Q: What does HSE06 on r²SCAN geometries give for the recoil ejection of HfCl from the surface of m-HfO₂(1̄11) surface, modified from bare by replacing O with 2 Cl (0.8 nm⁻²) (kick along the outward normal to the group HfCl as a whole with ligands that it shared with its neighbours, which has 5 Hf-O, 1 Hf-Cl and 1 Cl-Hf bonds to the surface and whose Hf lies 1.77 Å below the highest atom, 1.31 nm² cell at 0 K) (remark: not checked against measurements)?
A: The unrelaxed binding energy of HfCl (cost of removal as a neutral unit, all atoms fixed) is 21.50 eV.

Q: What does r2SCAN give for the recoil ejection of F from the surface of initially bare Al(111), then modified (added F: 4.8 per nm²) (kick along the outward normal to the F atom, which has 1 F-Al bond to the surface and is outermost, 0.83 nm² cell at 0 K) (remark: this method missed its lab check on differences between elements' cohesive energies)?
A: The energy cost of removing a neutral fluorine atom with all atomic positions fixed is 7.03 eV.